Calculated properties

compound	system	theory	remark	result
clean (111) surface of rhodium	C atom (bonded to O and 3 C) of intact adsorbed tBuOH, coverage 1.01 per nm²	r²SCAN+rVV10	-	C-O bond distance 1.47 angstrom; lower end of the C–C bond-length range 1.51 angstrom; max. C-C bond distance 1.52 angstrom; perpendicular height above the outermost heavy atom of the adsorbate-free substrate 3.4 angstrom
clean (0001) surface of ruthenium	C atom (bonded to O and Co; one of 2 alike) of intact adsorbed dicobalt hexacarbonyl tert-butylacetylene, coverage 0.63 per nm²	r²SCAN+rVV10	partly dissociated, with a bond stretched by over 18%	C-O bond distance 1.14 angstrom; C-Co bond distance 1.75 angstrom; perpendicular height above the outermost heavy atom of the adsorbate-free substrate 3.8 angstrom